DFT results

HISS run on Ni3CuSr2Sb4 [C222] finished: electronic density of states near the Fermi level (within about 0.4 eV) = 0.358 states/eV per atom
vdW-DF3-opt1 run on PdZrTe4 [P-3m1], Hf(Zr), 1 of 4 replaced finished: electronic density of states near the Fermi level (within about 0.4 eV) = 0.449 states/eV per atom
HSEsol run on Ni2TiHfGe4 [P4mm], Ti(i)[0], supercell size: 32 atoms finished: electronic density of states near the Fermi level (within about 0.4 eV) = 0.474 states/eV per atom
PBEsol run on Ti2Al [I4/mmm], Zn substituting for Al, 1 in 9 finished: electronic density of states near the Fermi level (within about 0.4 eV) = 0.890 states/eV per atom
HSE03 run on SnNb6S8 [P-3], Se(S) (4-fold site), 1 of 24 replaced finished: electronic density of states near the Fermi level (within about 0.4 eV) = 0.164 states/eV per atom
PBEsol run on Zr2CuTe4 [Fd-3m], neutral Zr-on-Cu antisite, 28-atom cell finished: electronic density of states near the Fermi level (within about 0.4 eV) = 0.637 states/eV per atom
PBEsol run on Y4Ge2N [I4/mmm], As(Ge), 1 of 10 replaced finished: electronic density of states near the Fermi level (within about 0.4 eV) = 0.617 states/eV per atom
TASK run on CuCaAs [P-6m2], V(As)[0], supercell size: 24 atoms finished: electronic density of states near the Fermi level (within about 0.4 eV) = 0.237 states/eV per atom
LDA run on Sn3Pt2 [P63/mmc] finished: electronic density of states near the Fermi level (within about 0.4 eV) = 0.324 states/eV per atom
r²SCAN run on Co4Fe3 [R3m] finished: electronic density of states near the Fermi level (within about 0.4 eV) = 0.663 states/eV per atom, spin polarization near E_F = -62.79 %, maximum local spin moment = 2.861 μB
r²SCAN run on RhRu3Y4 [P4/mmm], Co(Ru) (site 2 of 3), 1 of 12 replaced finished: electronic density of states near the Fermi level (within about 0.4 eV) = 0.623 states/eV per atom
HSE06 run on ZnRhY6 [C2/m], Ag(Zn), 1 of 4 replaced finished: electronic density of states near the Fermi level (within about 0.4 eV) = 0.954 states/eV per atom
OFR2 run on platinum triiodide (PtI3) [P321] finished: electronic density of states near the Fermi level (within about 0.4 eV) = 0.701 states/eV per atom
BEEF-vdW run on titanium monosilicide (TiSi) [Cmmm], V(Ti)[0], supercell size: 32 atoms finished: electronic density of states near the Fermi level (within about 0.4 eV) = 0.653 states/eV per atom
optB88-vdW run on Pd5ScS [P4/mmm], V(Pd)[0] (11-fold site), supercell size: 28 atoms finished: electronic density of states near the Fermi level (within about 0.4 eV) = 0.438 states/eV per atom
EV93 run on RhLaMgSi2 [I-4m2], Sb(Si), 1 of 10 replaced finished: electronic density of states near the Fermi level (within about 0.4 eV) = 0.442 states/eV per atom
r²SCAN run on MoTi5Se8 [Pm], pair in the middle configuration finished: electronic density of states near the Fermi level (within about 0.4 eV) = 0.551 states/eV per atom, energy change ΔE on forming the pair from isolated defects = -0.050 eV
r²SCAN run on Ba5As2 [P-1], V(As)[0], supercell size: 28 atoms finished: electronic density of states near the Fermi level (within about 0.4 eV) = 0.930 states/eV per atom
LDA run on Al5ZnS8 [F-43m], Cl(S) (next to 3 Al and 1 Zn), 1 of 32 replaced (remark: doubtful) finished: electronic density of states near the Fermi level (within about 0.4 eV) = 0.160 states/eV per atom
PBEsol run on AlSr3O [Pm-3m] finished: electronic density of states near the Fermi level (within about 0.4 eV) = 0.711 states/eV per atom, highest zone-center phonon frequency of the computed cell = 229.7 cm-1
r²SCAN+rVV10 run on LaPd2GaGe [P4/nmm] finished: electronic density of states near the Fermi level (within about 0.4 eV) = 0.632 states/eV per atom
N12 run on L12 Co3Ti [Pm-3m], Re(Co), with 16.7% rhenium finished: electronic density of states near the Fermi level (within about 0.4 eV) = 1.266 states/eV per atom, net magnetic moment of the simulation cell (spin only) = 0.000 μB, maximum local spin moment = 0.000 μB
PBEsol run on Ir3La8Te4Se [R-3m], La(i)[0], supercell size: 32 atoms finished: electronic density of states near the Fermi level (within about 0.4 eV) = 0.720 states/eV per atom
r²SCAN+SOC run on TiSc2B6 [P-31m], Hf(Sc), 1 of 12 replaced finished: electronic density of states near the Fermi level (within about 0.4 eV) = 0.246 states/eV per atom